Formula; Space group; System; Theory; Remark; Result
cubic Al1 Ru1; Pm-3m; complex formed by two interstitial carbon atoms, CsCl type structure, 108-site supercell, 3.64 Å apart, sharing 1 host neighbour, each C beside 2 Al and 4 Ru; PBEsol on rescaled r2SCAN geometries; not checked against measurements; pair binding energy (positive when binding is favorable) -0.143 eV
clean monoclinic HfO2(-111) surface; -; one impact of a neutral 50 eV Ar atom, incident at 75° from the normal, on a line that passes 0.52 Å from O at the top and 1.84 Å from Hf 0.9 Å below the top, slab at 0 K, depths below the host's highest atom, negative above it; r2SCAN molecular dynamics; one trajectory, not a mean; "depth coordinate of the projectile at time 0.8 fs -2.93 angstrom; depth coordinate of the projectile at time 5 fs -2.76 angstrom; depth coordinate of the projectile at time 9.2 fs -2.59 angstrom; depth coordinate of the projectile at time 13.4 fs -2.42 angstrom; depth coordinate of the projectile at time 17.6 fs -2.25 angstrom; depth coordinate of the projectile at time 21.7 fs -2.08 angstrom"
the reactant complex of the gas-phase ligand exchange ScHCl2 + AlH3 → ScH2Cl + AlH2Cl; -; singlet; PW6B95-D3(BJ)//ωB97X-D3(BJ); not checked against measurements; enthalpy at 298 K with respect to the infinitely separated reactants -188.2 kJ/mol
homogeneous gas-phase protolytic reaction between Ti(CH3O)2Br2 and CH3OH producing Ti(CH3O)3Br and HBr; -; -; PBE0-D3(BJ)//ωB97X-D3(BJ); the same calculation in ωB97M-V missed its lab check on transition metals' reaction enthalpies; enthalpy of reaction at 298 K 18.6 kJ/mol
Al1 N1; -; substitutional Ge on the Al site paired with a vacant Al site (Ge_Al–Va_Al), charge -1, spin 1/2, about Cs symmetry, nucleus: N with 3 Al at 1.87 Å, with the most spin; DD-PBE0 on HSE06 geometries; -; "isotropic part of the nitrogen-14 hyperfine tensor 27.7 MHz; axial part b of the ¹⁴N hyperfine interaction (A∥ = a_iso + 2b) 36.3 MHz; e²Qq/h (¹⁴N) 5.22 MHz; ∫(ρ↑ − ρ↓) dV over the atom's Voronoi cell 0.788 electrons"
amorphous SiO2 with a free OH density of 1.4 nm⁻²; -; "etch step (*O)SiF3 + HCl(g) → *OH + SiClF3(g) (HCl breaking the last Si-O back bond; once the site has reacted with 2 HF), at the Si that starts bonded to F at 1.56, F at 1.57, F at 1.58 and O at 1.59 Å, whose 1.59 Å bond breaks, 1.45 nm² cell"; HSE06-D3(BJ)//r2SCAN+rVV10 with a CCSD(T) cluster correction; "r2SCAN+rVV10 missed its lab check on barriers; one patch of a glass that a learned potential made; one site of one small amorphous model; the surface is metastable, as it has a lower form"; "barrier height ΔE‡ above the adsorbed pre-reaction complex 1.52 eV; transition-state energy relative to the separated reactants 1.16 eV; backward barrier from the surface-bound products 0.98 eV; maximum energy increase from any state to any later state along the reaction path, counting desorption 1.52 eV"
wurtzite ZnO; P63mc; N on O's site next to Si on Zn's site, charge +1, Cs symmetry, local vibrational mode: the 2nd highest of 10; r²SCAN; its lab check passed, but had no case like this; Δω_harm (²⁸Si→³⁰Si at defect Si) -11.0 cm^-1
amorphous InGaZnO_x (In/Ga/Zn molar ratio 2/1/3); -; O atom (bonded to 1 In and 2 Zn at 1.94 to 2.07 Å), defect-free, quenched sample 3; r²SCAN; "such values missed their lab check; a learned potential made the glass"; "¹⁷O NMR quadrupolar coupling parameter C_Q 3.55 MHz; electric-field-gradient (EFG) asymmetry η 0.82"
In2O3 with an amorphous structure; -; "O atom (bonded to 4 In; 2.90 Å from the defect) at interstitial H (charge +1; as a hydroxyl; nearest metals In at 2.4 Å, In at 2.4 Å, In at 2.5 Å, In at 2.7 Å and In at 3.5 Å)"; LAK on r2SCAN geometries; "such values missed their lab check; a learned potential made the glass; the structure isn't a minimum in HSE06"; ¹⁷O NMR quadrupolar coupling parameter C_Q -1.13 MHz
tetragonal GeO2; -; substitutional Al on the Ge site paired with substitutional Ga on the Ge site (Al_Ge–Ga_Ge), in its lowest form at each charge; DD-r2SCAN; "the supercell may bias an open shell's anisotropy; not checked against measurements"; "gradient of formation energy against tensile biaxial strain, (001) plane, charge -1, p-type limit (EF at VBM) -69 meV/%; strain derivative of the defect formation energy under uniaxial tension along [100], charge state -1, Fermi level at the VBM -18 meV/%"
gas-phase reaction of Rh(C2H4)2(acac) with H2S to give RhH(C2H4)2(acac)(SH); -; acac: acetylacetonate; transition-state theory with Eckart tunneling on ωB97M-V//ωB97X-D3(BJ); "this method missed its lab check on rates; may be far slower at low pressure"; "log10 of the reaction efficiency k/k_coll at 100 °C in the high-pressure limit -13.3; log10 of the reaction efficiency k/k_coll at 200 °C in the high-pressure limit -11.3; log10 of the reaction efficiency k/k_coll at 300 °C in the high-pressure limit -10.0; log10 of the reaction efficiency k/k_coll at 400 °C in the high-pressure limit -9.0"
a-InGaO (In:Ga = 3:1); -; "O atom (bonded to 4 In; 3.73 Å from the defect) at an O vacancy (charge +2; the missing O was bonded to 4 In; nearest metals In at 2.5 Å, In at 2.6 Å, In at 2.7 Å, In at 2.8 Å and Ga at 2.9 Å)"; r²SCAN; "such values missed their lab check; a learned potential made the glass"; "¹⁷O NMR quadrupolar coupling parameter C_Q 2.29 MHz; electric-field-gradient (EFG) asymmetry η 0.53"
thermally driven ALD of platinum on platinum (111) with Pt(C5H7O2)2, O2 and CH3OH dosed in that order; -; doses: 10 Pa for 2 s then 100 Pa for 10 s then 100 Pa for 10 s, with 5 s purges, acac: acetylacetonate; a mean-field microkinetic model on optB88-vdW//rev-vdW-DF2 (worse than guessing on published processes); "this model missed its lab check; depends on steps whose barriers are unknown; the model has no sink for the precursor's carbon, so any that stays limits growth; self-limited growth, with solid C favoured"; net Pt deposition per ALD cycle at 200 °C 3.0 atoms/nm²
reaction Rh(MeCp)(chd)* → Rh(cyclo[C(CH2)CHCHCHCH])(chd)* + H* on Rh(211) precovered with 7.3 CO per nm²; -; 1.78 nm² cell, chd: 1,3-cyclohexadiene; harmonic transition-state theory on RPBE//rev-vdW-DF2; "the barrier may be too high, as the path starts above the reactants' lowest state; may be too fast, as any rise to the separated fragments isn't counted"; decadic logarithm of the reactive sticking coefficient at 300 °C in the absence of blocking by the layer -22.0
reaction CCC* → C2* + C* on Al-terminated D023-ZrAl3(110); -; -; harmonic transition-state theory on rev-vdW-DF2; "this method missed its lab check on barriers; the surface itself rearranges"; "decadic logarithm of the forward rate coefficient in s⁻¹ at 200 °C -9.4; decadic logarithm of the forward rate coefficient in s⁻¹ at 300 °C -5.4; decadic logarithm of the forward rate coefficient in s⁻¹ at 400 °C -2.6; log10 of the reverse rate constant in s⁻¹ at 300 °C, per site at unit coverages 6.0"
bare Ni(111); -; ordered monolayer of the phosphonic acid C10H6F17O3P (R-PO(OH)2 → RPO3H* + ½ H2, R = 1H,1H,2H,2H-perfluorodecyl), 2.4 molecules per nm², 1 per cell; BEEF-vdW on rev-vdW-DF2 geometries; "not checked against measurements; uncertain by about 0.2 μB"; spin moment change Δms of the FM slab on coating 0.2 μB per molecule